Calculated properties

Q: What does ωB97X-D3(BJ) give for the ligand redistribution ScBr3(g) + AlCl3(g) → ScBr2Cl(g) + AlBrCl2(g)?
A: The 298 K reaction entropy at 1 bar is 20.1 J/(mol K) and the zero-point energy correction to the reaction enthalpy is -0.2 kJ/mol.

Q: What does ωB97X-D3(BJ) give for the protolytic elimination of HBr from ScBr$_{3}$ + HCl to form ScBr$_{2}$Cl in the gas phase?
A: The 298 K reaction entropy at 1 bar is 11.8 J/(mol K) and the zero-point energy correction to the reaction enthalpy is -1.0 kJ/mol.

Task: estimate the ωB97X-D3(BJ) result for the gas-phase abstraction MoCl5 + CH3 → MoCl4 + CH3Cl.
Answer: 298 K reaction entropy at 1 bar 2.7 J/(mol K) and zero-point energy correction to the reaction enthalpy 17.0 kJ/mol

Q: What does ωB97X-D3(BJ) give for the gas-phase oxidative addition of SiH$_{2}$Cl$_{2}$ to IrCl(CO)$_{2}$ to form IrH(SiHCl$_{2}$)Cl(CO)$_{2}$?
A: The 298 K reaction entropy at 1 bar is -171.5 J/(mol K) and the zero-point energy correction to the reaction enthalpy is 3.4 kJ/mol.

Q: What does ωB97X-D3(BJ) give for the homogeneous gas reaction VOCl$_{3}$ + NH$_{3}$ → V(NH$_{2}$)(OH)Cl$_{3}$ (addition route)?
A: The 298 K reaction entropy at 1 bar is -137.6 J/(mol K) and the zero-point energy correction to the reaction enthalpy is 4.6 kJ/mol.

Task: estimate the ωB97X-D3(BJ) result for the gas-phase abstraction Si(OCH3)4 + H → Si(OCH2)(OCH3)3 + H2.
Answer: 298 K reaction entropy at 1 bar 31.7 J/(mol K) and zero-point energy correction to the reaction enthalpy -11.3 kJ/mol

Q: What does ωB97X-D3(BJ) give for the gas-phase abstraction Si(CH3)3(N(CH3)2) + H → Si(CH3)3(N(CH2)(CH3)) + H2?
A: The 298 K reaction entropy at 1 bar is 26.3 J/(mol K) and the zero-point energy correction to the reaction enthalpy is -9.5 kJ/mol.

Task: estimate the ωB97X-D3(BJ) result for the gas-phase ligand exchange Ru(EtCp)2 + Al(CH3)3 → Ru(EtCp)(CH3) + Al(EtCp)(CH3)2.
Answer: 298 K reaction entropy at 1 bar 36.6 J/(mol K) and zero-point energy correction to the reaction enthalpy -3.9 kJ/mol

Task: estimate the ωB97X-D3(BJ) result for the gas-phase ligand exchange Al(CH3CH(CH3)O)(CH3)2 + Si2H6 → AlH(CH3CH(CH3)O)(CH3) + CH3SiH2SiH3.
Answer: 298 K reaction entropy at 1 bar -1.0 J/(mol K) and zero-point energy correction to the reaction enthalpy 1.5 kJ/mol

Task: estimate the ωB97X-D3(BJ) result for the gas-phase protolysis Ti(N(CH3)2)4 + HCOOH → Ti(N(CH3)2)3(HCOO) + HN(CH3)2.
Answer: 298 K reaction entropy at 1 bar -0.6 J/(mol K) and zero-point energy correction to the reaction enthalpy 5.3 kJ/mol

Q: What does ωB97X-D3(BJ) give for the gas-phase reaction Hf(CH3)2Cp2 + Si(OH)(CH3)(OSiH3)2 → Hf(OSi(CH3)(OSiH3)2)(CH3)2Cp + CpH (second reactant: a molecular model of a silanol beside a methyl; surface modeled: a low-k organosilicate)?
A: The 298 K reaction entropy at 1 bar is -1.1 J/(mol K) and the zero-point energy correction to the reaction enthalpy is -6.2 kJ/mol.

Task: estimate the ωB97X-D3(BJ) result for the gas-phase protolysis Ni(CH2CHCH2)Cp + N2H4 → Ni(NH2NH)Cp + CH3CHCH2.
Answer: 298 K reaction entropy at 1 bar 23.9 J/(mol K) and zero-point energy correction to the reaction enthalpy -2.0 kJ/mol

Q: What does ωB97X-D3(BJ) give for the gas-phase reaction Si(CH3)3(N(CH3)2) + Si(OH)(OSiH3)3 → Si(OH)(CH3)3 + Si(OSiH3)3(N(CH3)2) (second reactant: a molecular model of a lone silanol; surface modeled: silica)?
A: The 298 K reaction entropy at 1 bar is -6.2 J/(mol K) and the zero-point energy correction to the reaction enthalpy is 0.1 kJ/mol.

Task: estimate the ωB97X-D3(BJ) result for the homogeneous gas reaction MoO$_{2}$F$_{2}$ + BCl$_{3}$ → MoO(BCl$_{2}$O)ClF$_{2}$ (addition route).
Answer: 298 K reaction entropy at 1 bar -166.5 J/(mol K) and zero-point energy correction to the reaction enthalpy 6.0 kJ/mol

Q: What does ωB97X-D3(BJ) give for the NbCl$_{4}$ + SiH$_{3}$Cl abstraction channel of the gas-phase NbCl$_{5}$ + SiH$_{3}$ reaction?
A: The 298 K reaction entropy at 1 bar is 19.3 J/(mol K) and the zero-point energy correction to the reaction enthalpy is 8.5 kJ/mol.

Task: estimate the ωB97X-D3(BJ) result for the gas-phase protolysis Rh(cod)Cp + N2H4 → Rh(NH2NH)(cod) + CpH (cod: 1,5-cyclooctadiene).
Answer: 298 K reaction entropy at 1 bar 10.7 J/(mol K) and zero-point energy correction to the reaction enthalpy -4.3 kJ/mol

Task: estimate the ωB97X-D3(BJ) result for the gas-phase oxidative addition NbCp(CO)3 + H2 → NbH2Cp(CO)3.
Answer: 298 K reaction entropy at 1 bar -120.8 J/(mol K) and zero-point energy correction to the reaction enthalpy 11.2 kJ/mol

Q: What does ωB97X-D3(BJ) give for MoF$_{6}$ + BCl$_{3}$ → MoClF$_{5}$ + BCl$_{2}$F (gas-phase ligand exchange)?
A: The 298 K reaction entropy at 1 bar is 23.1 J/(mol K) and the zero-point energy correction to the reaction enthalpy is 1.0 kJ/mol.

Task: estimate the ωB97X-D3(BJ) result for the insertion reaction CuI + SiH$_{2}$ → Cu(SiH$_{2}$I) in the gas phase.
Answer: 298 K reaction entropy at 1 bar -137.0 J/(mol K) and zero-point energy correction to the reaction enthalpy 15.1 kJ/mol

Task: estimate the ωB97X-D3(BJ) result for the gas-phase oxidative addition Co(CH2CHCH2)(CO)2 + H2 → CoH2(CH2CHCH2)(CO)2 (remark: a species has a lower, rearranged form).
Answer: 298 K reaction entropy at 1 bar -118.6 J/(mol K) and zero-point energy correction to the reaction enthalpy 17.6 kJ/mol

Q: What does ωB97X-D3(BJ) (ωB97X-V for some structures) give for the gas-phase oxidative addition of CH$_{3}$OH to Ru(C$_{6}$H$_{6}$) to form RuH(C$_{6}$H$_{6}$)(CH$_{3}$O)?
A: The 298 K reaction entropy at 1 bar is -167.6 J/(mol K) and the zero-point energy correction to the reaction enthalpy is 1.3 kJ/mol.

Q: What does ωB97X-D3(BJ) give for the gas-phase reaction Hf(CH3)2Cp2 + SiF(OSiH3)3 → Hf(CH3)Cp2F + Si(CH3)(OSiH3)3 (second reactant: a molecular model of a fluoride; surface modeled: silica)?
A: The 298 K reaction entropy at 1 bar is 0.1 J/(mol K) and the zero-point energy correction to the reaction enthalpy is 3.3 kJ/mol.

Q: What does ωB97X-D3(BJ) give for the gas-phase reaction Ru(tmm)(CO)2 + HOSiH2OSiH2OH → RuH(OSiH2OSiH2OH)(tmm)(CO)2 (second reactant: a molecular model of a pair of neighbouring silanols; surface modeled: silica; tmm: trimethylenemethane) (remark: the pair has a much lower bound form, so the molecule may stay on the site instead; the new group bends back onto the metal, which a surface may not allow; a species has a lower, rearranged form; a species is a high-lying triplet, not what would really form)?
A: The 298 K reaction entropy at 1 bar is -181.8 J/(mol K) and the zero-point energy correction to the reaction enthalpy is -10.5 kJ/mol.

Task: estimate the ωB97X-D3(BJ) result for the O-atom transfer MoO$_{2}$Br$_{2}$(g) + CO(g) → MoOBr$_{2}$(g) + CO$_{2}$(g).
Answer: 298 K reaction entropy at 1 bar 15.0 J/(mol K) and zero-point energy correction to the reaction enthalpy 6.5 kJ/mol

Task: estimate the ωB97X-D3(BJ) result for the gas-phase addition WO2Cl2 + NH3 → WO(NH2)(OH)Cl2.
Answer: 298 K reaction entropy at 1 bar -139.2 J/(mol K) and zero-point energy correction to the reaction enthalpy 6.2 kJ/mol

Q: What does ωB97X-D3(BJ) give for SnCl$_{4}$ + Si$_{2}$H$_{6}$ → SnHCl$_{3}$ + SiH$_{3}$SiH$_{2}$Cl (gas-phase ligand exchange)?
A: The 298 K reaction entropy at 1 bar is 27.8 J/(mol K) and the zero-point energy correction to the reaction enthalpy is 0.7 kJ/mol.

Task: estimate the ωB97X-D3(BJ) result for CuCl + Al(C$_{2}$H$_{5}$)$_{3}$ → Cu(C$_{2}$H$_{5}$) + Al(C$_{2}$H$_{5}$)$_{2}$Cl (gas-phase ligand exchange).
Answer: 298 K reaction entropy at 1 bar 13.9 J/(mol K) and zero-point energy correction to the reaction enthalpy 2.0 kJ/mol

Task: estimate the ωB97X-D3(BJ) result for the gas-phase protolysis WOCl4 + N2H4 → WO(NH2NH)Cl3 + HCl.
Answer: 298 K reaction entropy at 1 bar -22.1 J/(mol K) and zero-point energy correction to the reaction enthalpy -8.3 kJ/mol

Task: estimate the ωB97X-D3(BJ) result for the gas-phase oxidative addition Rh(C2H4)(acac) + SiH2Cl2 → Rh(SiH2Cl)(C2H4)(acac)Cl (acac: acetylacetonate) (remark: the bond is only partly broken in the product).
Answer: 298 K reaction entropy at 1 bar -183.7 J/(mol K) and zero-point energy correction to the reaction enthalpy 7.7 kJ/mol

Q: What does ωB97X-D3(BJ) give for the protolytic elimination of HCl from WCl$_{6}$ + CH$_{3}$OH to form W(CH$_{3}$O)Cl$_{5}$ in the gas phase?
A: The 298 K reaction entropy at 1 bar is 1.2 J/(mol K) and the zero-point energy correction to the reaction enthalpy is -8.6 kJ/mol.

Task: estimate the ωB97X-D3(BJ) result for the gas-phase silylation Cu(P(CH3)3)(acac) + SiH4 → Cu(P(CH3)3)(SiH3) + Hacac (Hacac: acetylacetone (enol), acac: acetylacetonate).
Answer: 298 K reaction entropy at 1 bar 29.1 J/(mol K) and zero-point energy correction to the reaction enthalpy 8.5 kJ/mol

Task: estimate the ωB97X-D3(BJ) result for the protolytic elimination of HI from NbI$_{5}$ + HCOOH to form Nb(HCOO)I$_{4}$ in the gas phase.
Answer: 298 K reaction entropy at 1 bar -20.2 J/(mol K) and zero-point energy correction to the reaction enthalpy -12.5 kJ/mol